DFT-HSE06 gives LiBa2RuO6 in Fm-3m (remark: doubtful: it includes the strain energy of another functional's geometry) a heat of formation of -1.78 eV atom⁻¹.

DFT-PBEsol predicts that the (110) facet of tetragonal SSiY<sub>2</sub> in No. 141 (9.9 Å slab) has a work function φ of 3.74 eV.